Relaxed structures from a DFT study of W on C's site at the 90° Shockley partial in C (Fd-3m)

They can include metastable forms and reference structures, such as a clean host or a free molecule. Learned potentials proposed many of the starting structures, and made any amorphous part.

The defect in the dipole's cell (C575W, net moment 2 μB), relaxed in r2SCAN:
576
Lattice="12.3639 -12.4029 0.0097 13.8274 12.4029 -0.0127 0 0 10.0687" pbc="T T T"
C 12.919 -10.562 0.016
C 14.332 -10.032 0.017
C 9.91 -8.519 0.012
C 14.273 -8.49 0.012
C 11.361 -7.988 0.012
C 15.696 -7.959 0.009
C 6.934 -6.461 0.012
C 11.34 -6.438 0.01
C 15.683 -6.434 0.007
C 8.402 -5.926 0.004
C 12.798 -5.924 0.009
C 12.819 -4.38 0.008
C 17.143 -4.411 0.007
C 14.285 -3.875 0.006
C 18.589 -3.926 0.018
C 5.408 -3.846 0.004
C 9.899 -3.842 0.006
C 18.629 -2.398 0.026
C 22.822 -2.416 -0.001
C 9.962 -2.289 0.008
C 14.356 -2.334 0.004
C 2.361 -1.809 0.015
C 11.479 -1.793 0.007
C 2.192 -0.242 0.032
C 11.63 -0.249 0.017
C 0.702 0.272 0.015
C 4.978 0.319 0.046
C 13.119 0.252 0.003
C 13.257 1.795 0.005
C 22.368 1.766 0.006
C 4.829 1.894 0.007
C 8.995 1.926 0.018
C 19.265 2.225 0.033
C 14.753 2.295 0.001
C 23.806 2.336 0.004
C 10.429 2.372 0.006
C 14.825 3.841 0.002
C 19.279 3.811 0.015
C 10.482 3.898 0.005
C 11.932 4.389 0.003
C 16.315 4.356 0.003
C 20.764 4.351 0.006
C 7.629 5.946 -0.002
C 11.953 5.923 0.002
C 16.338 5.92 0.001
C 9.073 6.436 0.011
C 13.406 6.436 0
C 17.808 6.443 0.003
C 9.072 7.947 0.023
C 13.385 7.986 -0.002
C 17.777 8.012 -0.002
C 10.499 8.464 -0.003
C 14.825 8.51 -0.002
C 14.756 10.059 -0.003
C 11.852 10.551 -0.011
C 20.07 -1.933 0.114
C 8.774 0.444 0.174
C 20.401 -0.454 0.408
C 7.271 0.457 0.842
C 21.891 -0.442 1.086
C 6.942 1.943 1.138
C 7.667 -3.812 1.234
C 7.677 -2.232 1.203
C 9.265 -1.741 1.249
C 18.101 -0.325 1.232
C 15.303 0.225 1.235
C 24.733 0.258 1.244
C 15.459 1.759 1.247
C 8.323 2.472 1.248
C 14.11 4.361 1.248
C 5.475 4.458 1.23
C 14.131 5.921 1.219
C 15.606 6.441 1.246
C 12.586 10.046 1.248
C 10.746 -10.578 1.268
C 12.172 -10.044 1.272
C 12.105 -8.5 1.27
C 16.42 -8.469 1.261
C 9.15 -8.023 1.27
C 13.541 -7.978 1.27
C 9.133 -6.448 1.266
C 13.523 -6.438 1.267
C 17.832 -6.439 1.252
C 19.272 -5.957 1.262
C 6.195 -5.938 1.266
C 10.604 -5.924 1.268
C 14.967 -5.924 1.266
C 19.285 -4.457 1.275
C 10.62 -4.365 1.267
C 14.991 -4.392 1.265
C 6.178 -4.345 1.258
C 20.715 -3.966 1.311
C 12.104 -3.861 1.267
C 16.442 -3.896 1.264
C 20.714 -2.47 1.348
C 16.505 -2.361 1.261
C 3.133 -2.316 1.274
C 12.173 -2.317 1.268
C 17.955 -1.884 1.269
C 22.111 -1.939 1.258
C 4.592 -1.758 1.282
C 13.664 -1.813 1.262
C 13.802 -0.272 1.254
C 4.435 -0.196 1.343
C 9.516 -0.193 1.311
C 2.888 0.298 1.303
C 10.974 0.278 1.283
C 19.908 1.695 1.334
C 11.101 1.825 1.268
C 2.709 1.859 1.268
C 21.537 2.223 1.27
C 12.568 2.32 1.263
C 16.989 2.264 1.251
C 4.096 2.405 1.259
C 17.049 3.824 1.254
C 21.497 3.82 1.262
C 12.638 3.862 1.258
C 8.34 3.957 1.257
C 18.544 4.334 1.27
C 9.779 4.422 1.261
C 9.79 5.934 1.265
C 18.559 5.924 1.257
C 11.232 6.438 1.26
C 11.223 7.968 1.262
C 15.574 7.998 1.253
C 12.648 8.499 1.255
C 17.028 8.531 1.256
C 14 10.576 1.252
C 13.849 12.147 1.253
C 19.553 0.155 1.469
C 7.369 -0.16 2.316
C 22.485 0.207 2.44
C 6.2 2.469 2.434
C 12.922 -10.56 2.53
C 14.333 -10.028 2.533
C 9.906 -8.524 2.527
C 14.274 -8.49 2.528
C 11.359 -7.991 2.527
C 15.697 -7.966 2.524
C 6.927 -6.464 2.527
C 11.339 -6.44 2.526
C 15.683 -6.441 2.523
C 8.396 -5.923 2.521
C 12.797 -5.925 2.526
C 17.118 -5.939 2.517
C 12.819 -4.381 2.525
C 17.134 -4.429 2.523
C 8.399 -4.339 2.512
C 18.572 -3.963 2.527
C 14.285 -3.875 2.523
C 5.44 -3.815 2.522
C 9.893 -3.836 2.526
C 18.594 -2.479 2.537
C 22.818 -2.395 2.523
C 9.945 -2.28 2.53
C 14.355 -2.334 2.52
C 5.396 -2.216 2.514
C 2.354 -1.808 2.527
C 11.473 -1.789 2.531
C 15.82 -1.839 2.517
C 7.022 -1.698 2.45
C 15.95 -0.293 2.502
C 24.025 -0.274 2.473
C 2.187 -0.238 2.537
C 11.624 -0.249 2.545
C 17.408 0.182 2.473
C 0.708 0.276 2.519
C 13.122 0.253 2.528
C 17.665 1.731 2.535
C 13.26 1.793 2.518
C 22.335 1.766 2.502
C 4.804 1.943 2.525
C 8.961 1.874 2.516
C 10.412 2.347 2.523
C 14.763 2.28 2.501
C 23.795 2.327 2.51
C 14.841 3.803 2.49
C 19.271 3.811 2.55
C 10.47 3.884 2.519
C 6.194 3.965 2.47
C 16.329 4.348 2.506
C 20.761 4.348 2.525
C 11.926 4.38 2.516
C 7.621 4.452 2.506
C 11.947 5.912 2.513
C 16.383 5.923 2.488
C 7.618 5.953 2.512
C 9.051 6.435 2.518
C 13.419 6.424 2.454
C 17.831 6.448 2.503
C 9.068 7.944 2.541
C 13.389 7.992 2.509
C 17.791 8.03 2.51
C 10.492 8.473 2.522
C 14.824 8.512 2.51
C 14.754 10.063 2.509
C 11.837 10.58 2.494
C 19.974 -1.946 2.646
C 8.821 0.314 2.553
C 19.256 2.229 2.581
C 5.027 0.448 2.696
C 19.649 -0.46 2.943
C 6.517 0.452 3.374
C 14.288 5.81 3.515
C 18.147 -0.453 3.612
C 21.942 -0.312 3.738
C 6.842 1.93 3.669
C 14.138 4.324 3.727
C 15.65 6.423 3.721
C 12.571 10.091 3.74
C 10.737 -10.58 3.782
C 12.168 -10.045 3.787
C 12.103 -8.501 3.787
C 16.419 -8.462 3.788
C 9.159 -8.006 3.787
C 13.54 -7.98 3.787
C 9.139 -6.441 3.782
C 13.522 -6.44 3.785
C 17.836 -6.439 3.774
C 6.187 -5.94 3.786
C 10.607 -5.921 3.784
C 14.966 -5.928 3.783
C 19.274 -5.95 3.785
C 10.622 -4.365 3.783
C 14.988 -4.398 3.782
C 19.286 -4.447 3.795
C 6.174 -4.35 3.779
C 20.719 -3.956 3.817
C 12.106 -3.861 3.783
C 16.435 -3.906 3.78
C 7.661 -3.814 3.77
C 16.491 -2.383 3.779
C 3.126 -2.319 3.779
C 12.177 -2.317 3.784
C 7.668 -2.23 3.751
C 17.924 -1.934 3.768
C 22.086 -1.887 3.777
C 4.561 -1.757 3.776
C 13.667 -1.811 3.78
C 9.225 -1.743 3.808
C 13.805 -0.267 3.782
C 4.286 -0.187 3.839
C 15.294 0.233 3.768
C 2.841 0.298 3.804
C 10.924 0.281 3.816
C 24.726 0.261 3.75
C 11.088 1.82 3.786
C 15.45 1.774 3.776
C 2.705 1.866 3.784
C 12.565 2.317 3.777
C 16.97 2.279 3.776
C 21.583 2.295 3.791
C 4.096 2.422 3.785
C 8.282 2.387 3.757
C 17.039 3.833 3.776
C 8.315 3.916 3.764
C 12.63 3.858 3.769
C 21.527 3.85 3.782
C 18.534 4.345 3.79
C 9.755 4.395 3.772
C 5.478 4.455 3.751
C 9.742 5.924 3.758
C 18.546 5.925 3.778
C 11.166 6.422 3.757
C 11.21 7.971 3.778
C 15.572 8.003 3.761
C 17.023 8.529 3.77
C 12.631 8.572 3.751
C 14.006 10.596 3.762
C 13.856 12.156 3.757
C 20.713 -2.45 3.851
C 9.368 -0.2 3.857
C 20.13 1.724 3.856
C 20.495 0.178 3.988
C 6.424 -0.179 4.83
C 12.92 -10.559 5.05
C 9.91 -8.519 5.047
C 14.274 -8.488 5.046
C 11.361 -7.988 5.046
C 15.697 -7.959 5.043
C 6.926 -6.462 5.046
C 11.339 -6.438 5.044
C 15.685 -6.434 5.042
C 8.398 -5.926 5.038
C 12.798 -5.923 5.043
C 17.124 -5.929 5.036
C 12.819 -4.38 5.043
C 17.144 -4.411 5.041
C 8.403 -4.348 5.028
C 14.285 -3.874 5.041
C 5.404 -3.847 5.038
C 9.898 -3.842 5.04
C 22.819 -2.409 5.033
C 5.344 -2.29 5.028
C 9.961 -2.289 5.042
C 14.356 -2.332 5.039
C 2.377 -1.779 5.05
C 11.479 -1.792 5.041
C 15.829 -1.838 5.032
C 6.797 -1.724 4.962
C 15.998 -0.298 5.002
C 24.078 -0.27 5.013
C 17.554 0.188 4.962
C 22.633 0.201 4.979
C 0.704 0.28 5.05
C 13.118 0.255 5.037
C 17.703 1.733 5.01
C 13.256 1.801 5.039
C 22.367 1.767 5.041
C 4.828 1.894 5.041
C 10.409 2.349 5.04
C 14.753 2.302 5.035
C 23.805 2.337 5.039
C 6.202 2.449 4.967
C 14.836 3.846 5.036
C 19.274 3.813 5.05
C 10.448 3.853 5.039
C 6.191 3.954 5.001
C 11.874 4.343 5.037
C 7.622 4.441 5.024
C 16.317 4.354 5.037
C 20.76 4.351 5.04
C 11.669 5.822 5.038
C 7.622 5.946 5.032
C 16.34 5.908 5.036
C 9.055 6.437 5.045
W 13.425 6.448 5.034
C 17.802 6.44 5.038
C 17.771 8.01 5.032
C 13.367 8.311 5.031
C 10.492 8.47 5.031
C 14.845 8.584 5.032
C 14.787 10.107 5.032
C 11.843 10.572 5.023
C 14.332 -10.03 5.051
C 18.59 -3.926 5.052
C 18.63 -2.397 5.061
C 20.071 -1.933 5.149
C 2.203 -0.226 5.067
C 11.63 -0.249 5.051
C 4.977 0.319 5.08
C 8.983 1.912 5.052
C 19.262 2.227 5.068
C 9.065 7.948 5.058
C 8.766 0.436 5.209
C 20.401 -0.453 5.442
C 7.266 0.452 5.879
C 21.892 -0.44 6.122
C 7.675 -2.233 6.238
C 6.938 1.939 6.174
C 10.745 -10.577 6.305
C 12.172 -10.043 6.308
C 12.105 -8.5 6.305
C 16.42 -8.468 6.296
C 9.149 -8.023 6.305
C 13.542 -7.978 6.304
C 9.131 -6.448 6.3
C 13.523 -6.438 6.302
C 17.834 -6.439 6.29
C 19.273 -5.957 6.302
C 6.188 -5.939 6.305
C 10.604 -5.924 6.302
C 14.968 -5.924 6.3
C 19.285 -4.457 6.311
C 10.619 -4.365 6.301
C 14.991 -4.391 6.299
C 6.174 -4.346 6.294
C 20.715 -3.966 6.348
C 12.104 -3.861 6.302
C 16.443 -3.895 6.298
C 7.665 -3.813 6.268
C 16.505 -2.36 6.295
C 3.136 -2.31 6.311
C 12.173 -2.316 6.302
C 17.955 -1.883 6.303
C 22.111 -1.936 6.295
C 4.594 -1.756 6.319
C 13.664 -1.811 6.297
C 9.264 -1.742 6.285
C 13.801 -0.269 6.29
C 18.1 -0.323 6.266
C 9.513 -0.195 6.347
C 15.301 0.232 6.274
C 2.891 0.304 6.34
C 10.972 0.276 6.319
C 24.733 0.261 6.284
C 11.096 1.82 6.304
C 15.456 1.771 6.291
C 2.709 1.863 6.305
C 21.536 2.223 6.305
C 12.566 2.319 6.302
C 16.986 2.268 6.29
C 4.097 2.407 6.294
C 8.318 2.467 6.284
C 17.045 3.826 6.297
C 21.496 3.82 6.296
C 12.631 3.859 6.307
C 8.332 3.952 6.296
C 14.138 4.325 6.345
C 18.539 4.335 6.309
C 9.764 4.413 6.303
C 5.476 4.459 6.266
C 9.748 5.934 6.328
C 18.548 5.922 6.301
C 11.167 6.429 6.317
C 15.651 6.425 6.347
C 11.21 7.978 6.293
C 15.573 8.006 6.304
C 17.028 8.533 6.295
C 12.63 8.573 6.312
C 12.57 10.089 6.314
C 14.003 10.596 6.295
C 13.851 12.156 6.291
C 20.714 -2.469 6.385
C 4.436 -0.194 6.379
C 19.906 1.696 6.369
C 19.552 0.156 6.503
C 14.288 5.811 6.554
C 7.367 -0.161 7.353
C 8.399 -4.339 7.546
C 7.021 -1.699 7.486
C 15.95 -0.293 7.537
C 24.026 -0.274 7.523
C 17.408 0.182 7.508
C 22.485 0.208 7.479
C 22.335 1.767 7.538
C 23.795 2.328 7.545
C 6.2 2.469 7.471
C 6.194 3.965 7.508
C 7.621 4.451 7.547
C 14.754 10.063 7.55
C 12.922 -10.56 7.567
C 14.333 -10.028 7.569
C 9.906 -8.523 7.562
C 14.274 -8.49 7.563
C 11.359 -7.991 7.562
C 15.697 -7.966 7.559
C 6.927 -6.464 7.563
C 11.339 -6.44 7.56
C 15.683 -6.441 7.558
C 8.396 -5.923 7.555
C 12.797 -5.925 7.56
C 17.118 -5.939 7.553
C 12.819 -4.381 7.559
C 17.134 -4.429 7.557
C 18.572 -3.963 7.562
C 14.285 -3.875 7.557
C 5.44 -3.815 7.559
C 9.893 -3.836 7.56
C 18.594 -2.479 7.571
C 22.819 -2.395 7.563
C 9.945 -2.28 7.565
C 14.355 -2.334 7.554
C 5.396 -2.216 7.55
C 2.354 -1.808 7.564
C 11.473 -1.789 7.566
C 15.82 -1.839 7.55
C 2.188 -0.238 7.573
C 11.623 -0.249 7.581
C 0.708 0.276 7.558
C 8.82 0.314 7.588
C 13.122 0.253 7.565
C 17.665 1.731 7.571
C 13.26 1.793 7.561
C 4.804 1.943 7.561
C 8.961 1.873 7.552
C 19.256 2.229 7.617
C 10.412 2.347 7.56
C 14.763 2.28 7.568
C 14.84 3.804 7.58
C 19.271 3.811 7.587
C 10.47 3.884 7.559
C 16.329 4.348 7.564
C 20.761 4.348 7.56
C 11.926 4.38 7.559
C 11.947 5.912 7.56
C 16.383 5.923 7.58
C 7.619 5.953 7.563
C 9.051 6.435 7.578
C 13.419 6.424 7.616
C 17.831 6.447 7.57
C 9.068 7.944 7.582
C 13.389 7.992 7.556
C 17.791 8.03 7.553
C 10.492 8.473 7.56
C 14.824 8.512 7.554
C 11.837 10.58 7.553
C 19.974 -1.946 7.681
C 5.027 0.448 7.732
C 19.649 -0.46 7.977
C 6.518 0.453 8.411
C 18.148 -0.454 8.646
C 6.845 1.932 8.705
C 10.738 -10.581 8.818
C 12.168 -10.046 8.823
C 12.103 -8.502 8.822
C 16.418 -8.463 8.823
C 9.16 -8.007 8.821
C 13.54 -7.98 8.821
C 9.14 -6.441 8.816
C 13.521 -6.44 8.819
C 17.834 -6.439 8.811
C 19.272 -5.95 8.825
C 6.194 -5.94 8.824
C 10.607 -5.921 8.818
C 14.965 -5.928 8.817
C 10.622 -4.365 8.817
C 14.987 -4.398 8.816
C 19.286 -4.447 8.832
C 6.178 -4.349 8.815
C 12.106 -3.861 8.817
C 16.434 -3.907 8.814
C 7.662 -3.814 8.805
C 16.491 -2.384 8.813
C 3.123 -2.325 8.816
C 12.177 -2.318 8.818
C 7.669 -2.23 8.786
C 17.923 -1.935 8.802
C 22.086 -1.89 8.814
C 4.56 -1.759 8.814
C 13.667 -1.813 8.815
C 9.226 -1.742 8.844
C 13.805 -0.271 8.817
C 21.941 -0.313 8.774
C 15.296 0.226 8.807
C 2.839 0.291 8.841
C 24.728 0.259 8.79
C 11.092 1.826 8.823
C 15.452 1.763 8.82
C 2.704 1.863 8.821
C 12.566 2.318 8.817
C 16.973 2.275 8.815
C 21.585 2.294 8.826
C 4.096 2.421 8.821
C 8.287 2.391 8.794
C 17.043 3.83 8.819
C 21.529 3.849 8.816
C 8.322 3.92 8.803
C 12.637 3.861 8.817
C 18.539 4.344 8.83
C 9.769 4.404 8.815
C 14.11 4.36 8.823
C 5.477 4.455 8.787
C 9.784 5.925 8.821
C 18.557 5.927 8.822
C 11.23 6.43 8.814
C 15.605 6.439 8.823
C 11.222 7.961 8.809
C 15.572 7.995 8.811
C 12.648 8.498 8.809
C 17.023 8.526 8.809
C 12.588 10.048 8.805
C 14.003 10.577 8.806
C 13.854 12.147 8.795
C 20.72 -3.956 8.855
C 20.712 -2.45 8.888
C 4.285 -0.189 8.875
C 9.37 -0.197 8.892
C 10.925 0.284 8.852
C 20.132 1.722 8.891
C 14.13 5.92 8.851
C 20.495 0.178 9.023
C 6.427 -0.177 9.865
C 6.799 -1.723 9.997
C 16 -0.306 10.036
C 24.081 -0.278 10.047
C 17.557 0.184 9.996
C 22.635 0.196 10.013
C 17.707 1.729 10.045
C 6.203 2.45 10.002
C 6.192 3.955 10.035
C 17.121 -5.93 10.07
C 8.405 -4.348 10.062
C 5.346 -2.29 10.062
C 15.83 -1.842 10.066
C 7.625 4.442 10.058
